{"compound": "orthorhombic Ti4AsN2", "space_group": "Cmcm", "method": "DFT (r2SCAN)", "mean Bader charge (Ti) [e]": 1.39, "mean Bader charge (As) [e]": -1.73, "mean Bader charge (N) [e]": -1.91}
{"compound": "triclinic CuP10", "space_group": "P-1", "method": "r2SCAN+rVV10", "electron mass (at 3° from [01−1]) [m_e]": 0.40, "electron mass (at 10° from [1−1−1]) [m_e]": 0.64, "electron mass (at 4° from a) [m_e]": 1.2}
{"compound": "Rb2NaTiOF5", "space_group": "I4mm", "method": "DFT (r2SCAN)", "distance to the next valence band [eV]": 0.00}
{"compound": "monoclinic ScAu8Ga2", "space_group": "C2/m", "method": "DFT (r2SCAN)", "states at the Fermi level per eV per atom of its element (Sc 3d)": 0.42, "states at the Fermi level per eV per atom of its element (Au 5d)": 0.041, "states at the Fermi level per eV per atom of its element (Ga 4s)": 0.059, "states at the Fermi level per eV per atom of its element (Ga 4p)": 0.23}
{"compound": "orthorhombic CuAlHfS4", "space_group": "Imma", "method": "DFT (r2SCAN)", "electron effective mass [m_e]": 0.27}
{"compound": "tetragonal WPt8", "space_group": "I4/mmm", "method": "DFT (r2SCAN)", "permittivity at 633 nm (ε1)": -12, "permittivity at 633 nm (ε2)": 39}
{"compound": "orthorhombic CoZnGa", "space_group": "Pmmm", "method": "DFT (r2SCAN)", "remark": "With all its spins parallel, the crystal lies 36 meV per spin above this order in r2SCAN, which is far less than in the model. So its spins don't follow the model, and none of these values can be relied on", "mean spins with what they induce (Co) [μB]": 0.79}
{"compound": "orthorhombic MgNpO4", "space_group": "Cmmm", "method": "DFT (r2SCAN)", "electron density of states mass [m_e]": 6.5, "effective density of conduction states at 300 K [per cm³]": 4.1e+20, "distance to the next conduction band of its spin [eV]": 0.05, "hole mass [m_e]": 25, "hole density of states mass [m_e]": 17, "effective density of valence states at 300 K [per cm³]": 1.8e+21}